DFT results

amorphous InGaZnO4 (cooled at 3 K/ps), O atom (bonded to 2 In and 2 Zn at 1.97 to 2.21 Å), defect-free, quenched sample 8 | r2SCAN meta-GGA (remark: such values missed their lab check; a learned potential made the glass) | C_Q(¹⁷O) 1.10 MHz | asymmetry parameter η of the electric field gradient tensor 0.77